DFT results

transition-state theory on optB88-vdW//r²SCAN+rVV10 predicts that the reaction [C11H26NSi]* + Hf(NMe2)4 → NMe2* + [C11H26NSi]Hf(NMe2)3* (Hf(NMe2)4 = tetrakis(dimethylamido)hafnium) at a full inhibitor layer of (dimethylamino)dimethyl(octyl)silane (bound by SiMe2(nOct)(NMe2) → SiC11H26N* + CH3*; 1.3 per nm²) on bare W(110) (1.48 nm² cell, gas at 10 Pa) (remark: not checked against measurements; from a constrained structure, not a true saddle; its electronic state is in doubt; the final products' energy is unknown; with estimated vibrations) has a log10 of the net turnover frequency in s⁻¹ at 150 °C, neglecting competing reactions of -27.4, a log10 of the net turnover frequency in s⁻¹ at 250 °C, neglecting competing reactions of -23.5 and a log10 of the net turnover frequency in s⁻¹ at 350 °C, neglecting competing reactions of -20.8.
transition-state theory on r²SCAN+rVV10 predicts that the reaction [C6H5N]H* + Hf(NMe2)4 → [C6H5N]Hf(NMe2)3* + HNMe2 (Hf(NMe2)4 = tetrakis(dimethylamido)hafnium) at a full inhibitor layer of aniline (bound by aniline → C6H6N* + H*; 1.7 per nm²), less one molecule per cell, on bare amorphous HfO2 substrate (supercell area 1.19 nm², p_gas = 10 Pa) (remark: not checked against measurements; one patch of a glass that a learned potential made; the reference layer relaxed to a lower form; with estimated vibrations) has a log10 of the first-order pre-exponential factor for reaction of the adsorbed species in s⁻¹ at 250 °C of 13.1 and a log10 of the rate constant from the adsorbed state in s⁻¹ at 250 °C of 0.6.